Compound, Space group, Case, Functional, Remark, Result, measured
BaSnZnSb₂, Cmc2₁, -, PET-MAD-S 1.6 (machine-learned potential), -, lowest zone-center optical phonon frequency (negative if imaginary) 43.81 cm⁻¹, -
MnRh, Pmma, -, DFT-HSE06, not the ground state; doubtful, lowest zone-center optical phonon frequency (negative if imaginary) 134.6 cm⁻¹, -
GaAl₂P₃, Imm2, at a pressure of 2 GPa, DFT-PBEsol, -, lowest zone-center optical phonon frequency (negative if imaginary) 109.8 cm⁻¹; directionally averaged lattice thermal conductivity κ_L at 300 K 39.94 W m⁻¹ K⁻¹; orientation-averaged phonon thermal conductivity at 300 K for isotopically pure material 40.79 W m⁻¹ K⁻¹, -
IrPtSn4, P4/mmm, "+1.6% biaxial strain in the (001) plane, other dimensions held", DFT-r2SCAN, -, lowest zone-center optical phonon frequency (negative if imaginary) 78.84 cm⁻¹, -
Bi2O2Se, I4/mmm, +3% shear strain between [001] and [110], DFT-r2SCAN, -, lowest zone-center optical phonon frequency (negative if imaginary) 20.37 cm⁻¹, -
Y₂RuAl, P4/mmm, -, MACE-MPA-0 (machine-learned potential), -, lowest zone-center optical phonon frequency (negative if imaginary) 97.74 cm⁻¹, -
Hf2SSe2Te, P3m1, +0.75% uniaxial strain along [11-20], rVV10, -, lowest zone-center optical phonon frequency (negative if imaginary) 20.67 cm⁻¹, -
SiO₂, P2₁, at a pressure of 16 GPa, DFT-PBEsol, -, lowest zone-center optical phonon frequency (negative if imaginary) 50.79 cm⁻¹; mean clamped-ion dielectric constant 2.721; long-wavelength index of refraction (isotropic average) 1.649, "SiO2 (amorphous) at ambient pressure: electronic permittivity = 2.13; SiO2 (quartz, P3121) at ambient pressure: refractive index = 1.54 (at 633 nm)"
CoRhF₆, R3̄, -, DFT-r2SCAN, "doubtful: the run may have ended in a false, metastable or unconverged electronic or spin state", lowest zone-center optical phonon frequency (negative if imaginary) -458.4 cm⁻¹, -
GaAl₂BN₄, I4̄2m, "(001)-plane biaxial strain: -3%, cell clamped out of plane", DFT-PBEsol, -, lowest zone-center optical phonon frequency (negative if imaginary) 263.6 cm⁻¹; mean clamped-ion dielectric constant 5.087; long-wavelength index of refraction (isotropic average) 2.255; refractive index difference n_e − n_o -0.045, -
Ag₂CdGeTe₄, I4̄2m, -, DFT-r2SCAN, -, lowest zone-center optical phonon frequency (negative if imaginary) 27.42 cm⁻¹; directionally averaged lattice thermal conductivity κ_L at 300 K 1.171 W m⁻¹ K⁻¹; κ_lat ⊥ c at 300 K 1.225 W m⁻¹ K⁻¹; phonon thermal conductivity along the c-axis at 300 K 1.063 W m⁻¹ K⁻¹; orientation-averaged phonon thermal conductivity at 300 K for isotopically pure material 1.181 W m⁻¹ K⁻¹, -
Zr₃C₂N, P3̄m1, -, DFT-HSE06, -, lowest zone-center optical phonon frequency (negative if imaginary) 141.3 cm⁻¹, -